First-principles data

crystal; space group; system; theory; remark; result
bare Cu2O(111); -; "surface Cu atom (bonded to O and H, and to C of the adsorbate; 0.7 Å below the adsorbate-free surface's top heavy atom) beside reacted SiH2(NHtBu)2 (split into C8H21N2Si (on Cu and O) and OH (with O from the slab, with no bond to the surface)), coverage 0.81 per nm²"; r²SCAN on r²SCAN+rVV10 geometries; "another termination may be more stable; the surface is metastable, as it has a lower form; includes a rearrangement of the slab; other products may be lower"; "Bader charge of Cu (ground state) 0.49 e; Bader charge of Cu (with the core hole, counting its charge) 0.99 e"
adsorbate-free Cu(110); -; "surface Cu atom (bonded to 11 Cu, and to Mo of the adsorbate; 1.1 Å below the adsorbate-free surface's top heavy atom) beside the adsorbed product of the step MoCl5 → MoCl4* + Cl*, adsorbate coverage of 0.93 per nm²"; r²SCAN on r²SCAN+rVV10 geometries; the product may have lower forms; "Bader charge of Cu (ground state) -0.02 e; Bader charge of Cu (with the core hole, counting its charge) 0.51 e"
TaN; P-62m; Cu on Ta's site, the lowest of the inequivalent sites; r2SCAN; -; "Bader charge of Cu 0.50 e; magnetic moment of Cu 0 μB; relaxation volume -2.1 Å³; shortest Cu-N distance 2.03 Å"
platinum dialuminide; Fm-3m; vacancy-mediated Cu diffusion, occupying the Al lattice site, associated with a missing Al atom; r2SCAN; -; "Bader charge of Cu (in the lowest state) 0.14 e; magnetic moment of Cu (in the lowest state) 0 μB; relaxation volume (in the lowest state) -8.0 Å³; shortest Cu-Pt distance (in the lowest state) 2.57 Å; shortest Cu-Al distance (in the lowest state) 2.88 Å"